Simulation summary

With r²SCAN-D4//ωB97X-D3(BJ), we obtain for gaseous FeF(CO)2⁻ (triplet, anion of: dicarbonylfluoroiron) (remark: the singlet is spin-contaminated, so the true gap may differ much) an electronic energy of the singlet relative to the triplet of 0.29 eV.
Calculations on gaseous VOCl2⁻ (triplet, anion of: dichlorooxovanadium) with B2GP-PLYP-D3(BJ)//ωB97X-D3(BJ) (remark: the singlet is spin-contaminated, so the true gap is probably about twice this) yield an electronic energy of the singlet relative to the triplet of 0.35 eV.